Computed values

r²SCAN+D3(BJ) gives F6NNaRb2 in Fm-3m, cubic a lowest zone-centre optic mode frequency (negative when imaginary) of -86.04 cm^-1, a relative permittivity εr (electronic contribution, averaged over directions) of 2.699, a directionally averaged long-wavelength refractive index of 1.643 and a birefringence n∥ − n⊥ relative to the optic axis of 0.000.
DFT-PBEsol predicts that O8Rb2Se2Sn in R-3m, rhombohedral has an effective mass of electrons of 0.60 m_0.
vdW-DF2 predicts that chalcopyrite silver aluminum sulfide in I-42d, tetragonal (+1.5% shear strain between [110] and [001]) has a harmonic mean of the directional hole effective masses of 1.385 m_0, a strain energy per atom of 0.402 meV atom⁻¹ and a σ_shear of 0.375 GPa.
DFT (LDA) gives 4Hb-tantalum disulfide in P6_3/mmc, hexagonal (+3% uniaxial strain along [1-100]) a density of states N(E) averaged over approximately EF ± 0.4 eV of 0.521 states/eV per atom, a strain energy per atom of 8.851 meV atom⁻¹ and a tension-positive uniaxial stress of 5.321 GPa.
DFT-r2SCAN predicts that As2Bi6SbSn3 in C2/m, monoclinic has a density of states N(E) averaged over approximately EF ± 0.4 eV of 0.520 states/eV per atom.
PET-OMat-S (machine-learned potential) predicts that L10 NiPd in P4/mmm has an elastic constant C44 of 102.7 GPa, a VRH Poisson's ratio of 0.333, a longitudinal sound velocity vl (polycrystalline) of 5.025 km s⁻¹, a shear sound speed (polycrystalline) of 2.513 km s⁻¹ and a Debye temperature from elastic constants of 355.4 K.
DFT-HSE06 predicts that AgAlSc4Se8 in P-42m, tetragonal (-1.2% uniaxial strain along [100]) has a lattice parameter c of 11.53 Å, a theoretical density of 3.820 g/cm³, a mean nearest-neighbour (NN) spacing of 2.489 Å, a shortest Ag nearest-neighbour distance of 2.677 Å, a maximum first-shell bond length around silver of 2.677 Å and an avg. transverse strain εT of 0.501 %.
DFT-r2SCAN gives FeIrSi2Y in I-4m2, tetragonal (-1% biaxial strain in the (001) plane) a lattice strain perpendicular to the (001) planes of 0.759 %.
DFT-r2SCAN gives Cu3IrTa4 in Pmmm, orthorhombic (+0.75% uniaxial strain along [010]) a cell volume per atom of 15.1 Å³ per atom.
DFT-r2SCAN predicts that CaCo3CuB in P6/mmm (+0.75% biaxial strain in the (0001) plane) has a net magnetic moment μ of 0.47 μB/atom.
PET-OMat-S (machine-learned potential) gives Co2Pt2Ni3 in C2/m (+1.6% uniaxial strain along [010]) a strain energy per atom of 1.404 meV atom⁻¹ and a tension-positive uniaxial stress of 2.295 GPa.
PET-OMAD-S (machine-learned potential) predicts that Cd3ZnTe2Se2 in Cm (P1 order with 50% unlike pairs) has a cell volume per atom of 29.4 Å³ per atom.
HSEsol predicts that CdPt6Sc in P4/mmm, tetragonal (remark: without LO-TO splitting) has a maximum zone-center phonon frequency (no LO-TO splitting) of 260 cm^-1.
MACE-MPA-0 (machine-learned potential) gives AuCoS2 in C2/c (remark: without LO-TO splitting) a maximum zone-center phonon frequency (no LO-TO splitting) of 341 cm^-1.
DFT-r2SCAN gives MoSnV2 in Ama2, orthorhombic (-1.5% biaxial strain in the (010) plane) a maximum first-shell bond length around tin of 2.853 Å and a lattice strain perpendicular to the (010) planes of 1.503 %.
DFT-PBEsol predicts that CdNaRbTe2 in Cm, monoclinic has a cell volume per atom of 34.6 Å³ per atom.